DFT results

* Ba₂Eu(BO₃)₂ (space group Cm): r2SCAN net magnetic moment 0.64 μB per atom
* (CO₂)(BrCl) (space group P2₁): r²SCAN+rVV10 net magnetic moment 0.00 μB per atom